## Cu2HgCl4 (space group P-42m)
r²SCAN results
electron band mass: 0.37 mₑ

## CrFeCs$_{2}$S$_{4}$ (space group Fddd)
r²SCAN+rVV10 results
electron band mass: 2.70 mₑ

## AgZrF6 (space group P-1)
r²SCAN results
electron band mass: 27.00 mₑ

## C14H12Br2O6Zn (space group C2/c)
r²SCAN+rVV10 results
electron band mass: 3.90 mₑ